Compound, Space group, Case, Functional, Remark, Formation energy per atom [eV per atom]
ordered Si2.5Ge0.5Sb4, "Pm, no. 6", -, PET-OMat-S (machine-learned potential), -, 0.36
La2PtTiS6, Fm-3m, -, PBEsol, -, -1.26
AlGaBN3, "Amm2, no. 38", -, rVV10, -, -0.60
Ca3SSe2, "P-6m2, no. 187", -, PBE, -, -1.99
HgKAs, "P63/mmc, no. 194", -, LDA, -, -0.54
Zr3Ti3Hg2, R32, -, LDA, -, -0.24
PbHfBa2O6, "P4/mmm, no. 123", -, PW91, doubtful: it includes the strain energy of another functional's geometry, -2.69
Nb3HfO8, "C2/m, no. 12", -, r2SCAN, -, -3.02
ordered Ga0.5Al0.5Sb, "Cm, no. 8", -, r2SCAN+D3(BJ), -, -0.20
ordered Pb3Hg0.5Zn0.5Te4, "P2/m, no. 10", -, optB88-vdW, -, -0.36
Bi2Mn2Ba2O, "P63/mmc, no. 194", -, PBE, not the ground state; doubtful: it includes the strain energy of another functional's geometry, -0.84
Nb3Zr2N5, "R-3m, no. 166", -, PET-MAD-S 1.6 (machine-learned potential), -, -1.46
Co2NiGe6, P-3m1, -, PBE, -, -0.16
AlYN2, "P-6m2, no. 187", -, PBE, -, -1.05
Ge11Si, "P3m1, no. 156", -, PBEsol, -, 0.00
Al3Sc2BN6, "P3m1, no. 156", -, PBEsol, doubtful: it includes the strain energy of another functional's geometry, -1.30
NbHfCN, "C2, no. 5", -, r2SCAN+D3(BJ), -, -1.31
PbZnSe2, R-3m, -, PBE, doubtful: it includes the strain energy of another functional's geometry, -0.43
ordered Ge0.5Si0.5O2, "P-6m2, no. 187", -, LAK, doubtful: it includes the strain energy of another functional's geometry, -2.38
In4Au, "Ccce, no. 68", -, TPSS, doubtful: it includes the strain energy of another functional's geometry, -0.08
Ge2Sn4S3Se3, "P2/m, no. 10", -, MACE-MPA-0 (machine-learned potential), -, -0.33
ordered Ta0.5Nb0.5P, "P4/mmm, no. 123", -, PET-OMat-S (machine-learned potential), -, -0.50
CoNiAl2, Imm2, -, PBE, -, -0.62
ordered SnS0.5Se1.5, "P-3m1, no. 164", P-3m1 order with 25% unlike pairs, PET-MAD-S 1.6+D3(BJ) (machine-learned potential), -, -0.47